Compound & Symmetry & System & Method & Result \\
\hline
Be2 Hg2 S1 Te3 & Pmm2, No. 25 & neutral sulfur-site vacancy, 32-atom host supercell & DFT (PBEsol) & computed occupied-unoccupied gap 0.000 eV \\
Ag2 Ga1 In2 Sn3 & C222, No. 21 & - & r2SCAN+SOC & average DOS within approximately ±0.4 eV of the Fermi level 0.347 states/eV per atom \\